DFT results

We ran PBE0-D3(BJ)//ωB97X-D3(BJ) on the gas-phase dissociative electron attachment e⁻ + SiHFBr2 → SiHBr2⁻ + F (remark: not checked against measurements) and found that its thermochemical threshold energy at 0 K is 3.79 eV.
We ran r2SCAN on the [1-210] symmetric tilt grain boundary with boundary plane (10-16) in hcp Os (remark: this method missed its lab check) and found that its grain boundary energy is 2.12 J/m² and its excess volume per area is 0.33 Å.
When V_O in a-In-Zn-O (In:Zn = 1:5) (150-atom sample no. 5) is calculated with HSE06 (remark: a learned potential made the glass; not checked against measurements; the highest saddle's energy is only estimated), the long-range migration barrier from the deepest site (charge +2) is 1.45 eV.
We ran r2SCAN + T-matrix and Boltzmann transport on a Li dopant on an In site (Li(In)) in c-indium oxide (C2-symmetric In site, charge -2, no free-carrier scattering, 1e20 defects/cm³) (remark: this method missed its lab check on dopants that give free carriers; the defect's scattering is probably a little low; the change in the bonds probably reaches beyond the atoms calculated; rough, as an atom is too loosely held to be harmonic) and found that its lattice thermal conductivity at 200 K is 16.8 W/(m K), its lattice thermal conductivity at 400 K is 8.34 W/(m K) and its lattice thermal conductivity at 600 K is 5.78 W/(m K).
We ran PW6B95-D3(BJ)//ωB97X-D3(BJ) on the gas-phase silylation Ir(acac)(cod) + SiH4 → Ir(SiH3)(cod) + Hacac (Hacac: acetylacetone (enol), acac: acetylacetonate, cod: 1,5-cyclooctadiene) (remark: not checked against measurements) and found that its transition-state enthalpy at 298 K (relative to the separated reactants, singlet path, step 1 of 2) is 14.8 kJ/mol.
We ran rev-vdW-DF2 on I atom transfer from adsorbed Al(C2H5)I2 to the Al-terminated θ-CuAl2(001) surface, leaving Al(C2H5)I* (remark: this method puts whole depositions too far uphill) and found that its reaction energy (each species adsorbed separately) is 0.07 eV.
When an S vacancy near the interface of amorphous HfO2 on single-layer WS2 (1.5 Å into the monolayer WS2 from interface 1, total charge 0, reaction: the S vacancy + H2 → 2 H on its cations) is calculated with r2SCAN+rVV10 (remark: one path at one site in one model; not checked against measurements), the energy of the initial state relative to the neutral site alone and H2 in the gas is 0.14 eV, the energy of the transition state relative to the neutral site alone and H2 in the gas is 0.76 eV and the energy of the final state relative to the neutral site alone and H2 in the gas is -0.36 eV.
We ran PBEsol (partly with r2SCAN force constants) + T-matrix and Boltzmann transport on the Al interstitial (Al(i)) in α-gallium nitride (charge +3, no free-carrier scattering, averaged over directions) (remark: the same calculation in r2SCAN missed its lab check on dopants that give free carriers; the defect's scattering is probably a little low; rough, as it's largely extrapolated to long waves) and found that its lattice thermal conductivity at 300 K (1e21 defects/cm³) is 25.7 W/(m K).
When the reaction GeH3SiH3(g) → GeH2SiH3* + H* (dissociative adsorption) at two neighbouring rebonded atoms at a step's foot (bare Si and bare Si) on Si(001)-(2×1):H surface with SB steps of the rebonded type, bare only at the reaction site (4.73 nm² cell) is calculated with transition-state theory on rev-vdW-DF2//r2SCAN+rVV10 (remark: r2SCAN+rVV10 missed its lab check on barriers), the log10 of the rate of crossing the barrier in s⁻¹ (from the gas at 1 Torr, per free site, 800 °C) is 4.0 and the log10 of the rate of crossing the barrier in s⁻¹ (from the gas at 1 Torr, per free site, 1000 °C) is 3.6.
When the surface-bound S atom on a slab of NiSi(111) with Ni and Si in the top layer (axes b < a < c, 1.3 S atoms/nm², most stable site) is calculated with r2SCAN+rVV10 on rescaled rev-vdW-DF2 geometries (remark: the same calculation in rev-vdW-DF2 missed its lab check on pure metals), the adsorption energy (S taken from gaseous H2S minus H2, negative if exothermic) is -1.39 eV.
We ran PBEsol on the band of the Mo-Cl stretch of Cl bonded to Mo (mixed with the skeletal bend at Hf bonded to seven O; 2 modes per cell) at the reacting site after the step O-H* + MoO2Cl2 → O-MoO2Cl* + HCl on OH-covered monoclinic HfO2(-111) (2.3 terminal OH nm⁻², 2.3 bridging OH nm⁻²) (1.3 nm² cell) (remark: not checked against measurements; the product may have lower forms; less sure, as it couples to atoms that were held) and found that its infrared intensity (per cell, field normal to the surface) is 110 km/mol.
When the initial uptake of pentakis(dimethylamido)tantalum after the inhibitor aniline (100 Pa; a full layer wherever it stays) on clean Ru(0001) vs. amorphous SiO2 with 4.1 OH/nm² (precursor at 10 Pa) is calculated with transition-state theory on rev-vdW-DF2//r2SCAN+rVV10 (no better than guessing on published processes) (remark: this method missed its lab check on sticking probabilities; first steps on ideal surfaces, not a film's selectivity; one patch of a glass that a learned potential made; the slab has a lower form; this approach missed its lab check on selectivity; uptake on Ru(0001) may be too high), the log10 of the uptake rate on Ru(0001) over that on SiO2 (150 °C) is -6.9, the log10 of the uptake rate on Ru(0001) over that on SiO2 (250 °C) is -7.5 and the log10 of the uptake rate on Ru(0001) over that on SiO2 (350 °C) is -7.9.
When a vacancy of In next to a vacancy of O in InGaZnO4 (P2/m) (with its cations ordered, on the In site with 6 O neighbours at a mean 2.19 Å and the O site with 3 In + 1 Zn neighbours at a mean 2.12 Å, net spin 2 μB at charge +1 and 1 μB at charge 0) is calculated with DD-r2SCAN (remark: one charge is never the lowest (negative U)), the mass-weighted displacement ΔQ between the charge states (+1/0) is 3.61 amu^½ Å and the largest displacement of an atom between the charge states (+1/0) is 0.21 Å.
When orthorhombic Pca2₁ ZrO2 (clamped to the polar phase's (111) plane at +2% biaxial strain, in its own lowest orientation) is calculated with HSE06 on r2SCAN+rVV10 geometries (remark: not checked against measurements), the energy relative to the polar Pca21 film is 0.0 meV per formula unit.
When F adlayer on the Mo(111) surface (1.2 nm² cell) is calculated with RPBE//rev-vdW-DF2, the mean formation energy per adsorbate (0.8 per nm², against F2(g)) is -4.04 eV, the mean formation energy per adsorbate (2.5 per nm², against F2(g)) is -3.95 eV, the mean formation energy per adsorbate (5.8 per nm², against F2(g)) is -4.00 eV, the mean formation energy per adsorbate (8.3 per nm², against F2(g)) is -3.90 eV, the mean formation energy per adsorbate (11.6 per nm², against F2(g)) is -3.57 eV and the mean formation energy per adsorbate (14.1 per nm², against F2(g)) is -3.35 eV.
We ran RPBE//r2SCAN+rVV10 on the etch step *RhF2 + *F → RhF3(g) (the Rh is an adatom, and takes F from the terrace) on Rh(111) with 1.0×10¹⁴ cm⁻² F adsorbed on the terrace (0.99 nm² cell) (remark: not checked against measurements; a higher saddle may lie on the way; a structure isn't fully relaxed; its electronic state is in doubt; r2SCAN+rVV10's magnetism here may be an artefact; the open-shell product is less sure) and found that its overall barrier (largest rise from any state to a later one, desorption included) is 2.31 eV.
When the elementary step AlHI* → AlH* + I* at the Al/Ni-terminated (110) surface of NiAl is calculated with optB88-vdW//rev-vdW-DF2 (remark: this method puts whole depositions too far uphill), the reaction energy (each species adsorbed separately) is 0.05 eV.
We ran PBEsol ΔSCF on r2SCAN+rVV10 geometries on a C atom (in a molecule with no bond to the surface; bonded to 3 H and C; one of 2 alike) of intact adsorbed Hf(MeCp)2Me(OMe) on amorphous SiO2 with 4.1 OH per nm² (coverage 0.69 per nm²) (remark: its lab check passed, but had no case like this; one small patch, and a learned potential made the glass; the surface is metastable, as it has a lower form) and found that its core-level C 1s binding energy (from the vacuum level of the adsorbate-free surface, calibrated to one measured line) is 290.39 eV.
When the reaction O-H* + SiHCl3 → O-SiHCl2* + HCl (first ligand exchange) on hydroxylated (0001) surface of α-Al2O3 with a bridging OH density of 15.3 nm⁻² (1.37 nm² cell) is calculated with ωB97M-V//r2SCAN+rVV10 (remark: r2SCAN+rVV10 missed its lab check on barriers), the activation barrier (from the adsorbed state) is 0.54 eV, the transition-state energy (relative to the separated reactants) is 0.04 eV and the overall barrier (largest rise from any state to a later one, desorption included) is 0.54 eV.
When H interstitial in an amorphous In-Zn mixed oxide (In:Zn = 5:1 by moles of metal) (charge +1, as a hydroxyl whose O is bonded to In at 2.27 Å, In at 2.39 Å, In at 2.43 Å, with the next O 2.01 Å from H) is calculated with r2SCAN (remark: a learned potential made the glass; this method's wavenumbers just missed their lab check), the harmonic O-H stretch wavenumber is 3527 cm-1, the O-H bond length is 0.976 Å and the Bader charge of H is 0.57 e.
When an In atom (neighbours O at 2.09, 2.12, 2.17 and 2.44 Å; nearest metal Ga at 2.96 Å; 4.09 Å from the defect) with the most spin in its sphere at an O vacancy holding one H (charge 0; as H on metal; the missing O was bonded to 3 Ga; nearest metals Ga at 1.8 Å, Ga at 1.9 Å, Ga at 2.2 Å, Ga at 3.3 Å and In at 3.9 Å) in indium gallium oxide (amorphous, 1 In per 5 Ga) is calculated with r2SCAN (remark: a learned potential made the glass; the structure isn't a minimum in HSE06; this form is never the stable one in HSE06), the net s spin on the atom (in its PAW sphere) is 0.169 electrons, the net p spin on the atom (in its PAW sphere) is 0.083 electrons and the net d spin on the atom (in its PAW sphere) is 0.007 electrons.
We ran rev-vdW-DF2 on SiH2N(CH3)2(ads) → N(CH3)2(ads) + SiH2(ads) on C54-phase TiSi2(111) with Si termination (remark: this method missed its lab check) and found that its activation barrier from the adsorbed reactant is 0.71 eV.
When the reactant complex of the gas-phase ligand exchange MoOF4 + Al(CH3)2Cl → MoOClF3 + Al(CH3)2F (singlet) is calculated with ωB97M-V//ωB97X-D3(BJ) (ωB97X-V for some structures) (remark: not checked against measurements), the enthalpy at 298 K relative to the separated reactants is -59.0 kJ/mol.
When interstitial H (H(i)) diffusion in Co (cobalt) (P63/mmc, no. 194) (ferromagnetic) is calculated with PBEsol on rescaled RPBE geometries (remark: the same calculation in RPBE missed its lab check on activation energies), the migration barrier for diffusion in three dimensions (without zero-point energy) is 0.62 eV and the migration barrier for diffusion in three dimensions (with zero-point energy from RPBE) is 0.65 eV.
We ran PBEsol on monoclinic (P21/c) HfO2 with Al on 6.25% of the cation sites and Ta on 6.25% of the cation sites (clamped to the polar phase's (001) plane at 0% biaxial strain, in its own lowest orientation, one quasi-random Hf28Al2Ta2O64 cell) (remark: not checked against measurements) and found that its shortest edge of the pseudocubic cell is 4.981 Å, its middle edge of the pseudocubic cell is 5.230 Å and its longest edge of the pseudocubic cell is 5.232 Å.
When the reaction 1/2 O2(g) → O(surface) on initially clean Ge(100)-p(2×2) with buckled dimers after adsorption of 3.1 O atoms per nm² (1.28 nm² cell) is calculated with r2SCAN+rVV10 (remark: this method missed its lab check on metals; a rebuilt layer, which a real surface needn't reach), the mean reaction energy (from zero up to this coverage) is -2.64 eV and the mean reaction energy (from 1.6 per nm² up to this coverage) is -2.69 eV.
When Mn segregated at the Σ9 (114)[1-10] symmetric tilt grain boundary in fcc Ir (substituting on the most open Ir site, one solute atom per 1.25 nm²) is calculated with r2SCAN (remark: this method missed its lab check), the segregation energy from a substitutional site in bulk Ir (negative if bound) is -0.34 eV.
We ran LDA on r2SCAN geometries on the superlattice intrinsic stacking fault on (111) in Cu3Au (Pm-3m) (with a shift of 1/3[-1-12], under 2% tensile biaxial strain in the plane) (remark: the same calculation in r2SCAN missed its lab check) and found that its fault energy is 90.8 mJ/m².
When gaseous GeMe2F (name: fluorodimethylgermanium) is calculated with PBE0-D3(BJ)//ωB97X-D3(BJ) (remark: not checked against measurements), the vertical ionization energy is 8.16 eV, the adiabatic ionization energy is 7.02 eV, the vertical electron affinity is 0.94 eV, the adiabatic electron affinity is 1.63 eV and the anion vertical detachment energy is 2.15 eV.
When the reaction In (adatom) + Al (top layer) → In (top layer) + Al (adatom) (an adatom's exchange into the top layer) on clean AlN(10-10) (1.23 nm² cell) is calculated with ωB97M-V//r2SCAN+rVV10 (remark: not checked against measurements), the reaction energy is 2.23 eV.
We ran r2SCAN ΔSCF on an N atom (bonded to 6 Ti at 1.97 to 2.46 Å; 2.1 Å from the defect's centre; 4.0 Å into the electrode from the electrode's outer plane) at interstitial O (3.2 Å into the electrode from the electrode's outer plane) in a stack of amorphous HfO2 between TiN(001) electrodes (remark: atoms' shifts narrowly missed their lab check; one small model of the interface; the stack has a lower, rebuilt form) and found that its core-level N 1s binding energy (from the Fermi level, calibrated to one measured line) is 396.37 eV and its core-level N 1s binding-energy shift (relative to the mean line inside the electrode without the defect) is -0.76 eV.
When migration of the Co(Ag)–V(Ag) pair in fcc silver (path: the lowest for long-range travel) is calculated with RPBE (remark: a rival form or path lies close; the same calculation in PBEsol missed its lab check), the migration volume (positive if pressure raises the barrier) is 3.9 Å³, the slope of the migration barrier with tensile biaxial strain in the (111) plane (minimum over orientations) is -29 meV/%, the slope of the migration barrier with tensile biaxial strain in the (111) plane (maximum over orientations) is -13 meV/%, the slope of the migration barrier with tensile strain under uniaxial stress along [100] (minimum over orientations) is -42 meV/% and the slope of the migration barrier with tensile strain under uniaxial stress along [100] (maximum over orientations) is 17 meV/%.